DFT results

| Compound | System | Theory | Remark | Result |
|---|---|---|---|---|
| the gas-phase reaction La(dmap)3 → La(dmap)2 + dmap | dmap: 1-dimethylamino-2-propoxo | a collision-limit estimate on r2SCAN-D4//PBE0-D3(BJ) | not checked against measurements; the functionals disagree widely | upper-bound log10 k(p→∞) at 200 °C, with k in s⁻¹ -31.1; upper-bound log10 k(p→∞) at 300 °C, with k in s⁻¹ -22.0; upper-bound log10 k(p→∞) at 400 °C, with k in s⁻¹ -15.6 |
| *HN(CH3)2 → *N(CH3)2 + *H on Mo3Si(110) (Si-terminated) | - | harmonic transition-state theory on optB88-vdW//rev-vdW-DF2 | the same calculation in rev-vdW-DF2 missed its lab check on barriers | log10 of the forward rate coefficient in s⁻¹ at 200 °C 2.9; log10 of the forward rate coefficient in s⁻¹ at 300 °C 4.7; log10 of the forward rate coefficient in s⁻¹ at 400 °C 6.0; log10 of the site-normalized backward rate constant in s⁻¹ at unit coverages, 300 °C 6.2; log10 of the probability of reaction per surface impingement from the gas at 300 °C -2.4 |
| amorphous SiO2 with 4.1 OH per nm² | etch step (*O)2SiF2 + H(g) → (*O)SiF2• + *OH (H• breaking the Si-O back bond, from the O side; once the site has reacted with 1 HF), at a site with one Si that starts bonded to F at 1.57, F at 1.58, O at 1.60 and O at 1.61 Å, whose 1.61 Å bond breaks, 1.45 nm² cell | r2SCAN+rVV10 | one patch of a glass that a learned potential made; one site of one small amorphous model; the surface is metastable, as it has a lower form | new O-H bond length in the product 0.98 angstrom |
| reaction MoO(OH)* + H* → MoO* + H2O* on Si-terminated Mo5Si3(110) | - | rev-vdW-DF2 | the saddle is only one stage's, and another may be higher; a lower path, on which other bonds change too, may exist; DFT didn't follow the whole path | d(Mo–O) at the transition state for the bond being cleaved 2.07 angstrom; transition-state O–H distance for the bond being formed 1.54 angstrom; magnitude of the TS imaginary frequency with the slab atoms held fixed 1039 cm⁻¹; q_Bader(ads) at the TS -0.80 e; change in forward activation energy on including zero-point energy -0.05 eV |
| antipolar o-ZrO2 (Pbca) with 3.12% Ba cation substitution compensated by 1.56% vacancies on the O sublattice | clamped to the polar phase's (111) plane at -1% biaxial strain, in its own lowest orientation, one quasi-random Zr31BaO63 cell | r2SCAN+rVV10 | - | effective coordination of Ba atoms 7.1; mean bond distance of Ba to its bonded neighbours 2.614 angstrom; effective coordination of Zr atoms 6.7; mean bond distance of Zr to its bonded neighbours 2.142 angstrom; effective coordination of O atoms 3.3; mean bond distance of O to its bonded neighbours 2.141 angstrom |
| fluorinated (-111) facet of m-HfO2 carrying 18.3 F per square nanometre | reaction HfCl* + 3 F* → Hf vacancy + HfF3Cl(g) at a top Hf atom (originally bonded to already come out onto the surface, 6.3 Å from its site, and has 6 F), in a rebuilt form of the surface, 1.31 nm² cell | r2SCAN+rVV10 | not checked against measurements; the surface has many rebuilt forms, and lower ones may exist; the surface is metastable, as it has a lower form | energy change on desorption of the etch product 2.81 eV |
| fcc Cu Σ3(112)[1-10] symmetrical tilt grain boundary with Bi solute | one solute atom per 0.63 nm² | RPBE | only its sign in r2SCAN was checked against measurements | Rice-Wang strengthening energy per solute atom (positive = strengthening, negative = embrittling), solute in its most stable site on either fracture surface -1.92 eV |
| amorphous InGaZnO4 | In atom (bonded to 6 O; 2.70 Å from the defect) at interstitial H (charge +1; as a hydroxyl; nearest metals In at 2.5 Å, In at 2.7 Å, Ga at 2.7 Å, Ga at 2.9 Å and In at 3.1 Å) | r²SCAN | such values missed their lab check, which had only other elements; a learned potential made the glass | nuclear quadrupole interaction constant C_Q(¹¹⁵In) -101 MHz; quadrupolar asymmetry 0.78 |
| the gas-phase dissociative electron attachment e⁻ + RhBr3 → RhBr2⁻ + Br | - | r2SCAN-D4//ωB97X-D3(BJ) | not checked against measurements; a ground state's spin is unsure | thermochemical onset at 0 K -1.27 eV |
| gaseous TeMe2 | name: dimethyltellurium | ωB97M-V without VV10//ωB97X-D3(BJ) | - | molecular dipole moment 1.27 D |
| isolated W adatom on Ru(0001) with 25% Co in the top layer | - | r2SCAN+rVV10 | not checked against measurements; the added element's arrangement is assumed | minimum activation energy for surface diffusion by hopping 0.809 eV |
| α-GeTe | Pd_{Ge} | r2SCAN+rVV10 | this charge state isn't settled | Bader charge of the Pd atom in charge state 0 0.02 e; Bader charge of the Pd atom in charge state -1 -0.06 e; Bader charge of the Pd atom in charge state -2 -0.16 e |